Calculated properties

| compound | system | functional | remark | Bader charge of the attacked Hf [e] | Bader charge of the leaving O [e] | Bader charge of the molecule's attacking H [e] | Bader charge of the transferred H [e] |
|---|---|---|---|---|---|---|---|
| amorphous Hf2Si2O5N2 | reaction Hf-O + H2 → Hf-H + H-O of one molecule with one Hf-O bond, at one 2.33 Å bond picked as typical, with the attacked Hf bonded to 5 O and 2 N, and the leaving O to 1 Si and 2 Hf at angles of 87° and 108° to the bond, in the product | r2SCAN+rVV10 | a learned potential made the glass; other bonds change too; the attacked bond doesn't fully break | 2.50 | -1.45 | -0.52 | 0.66 |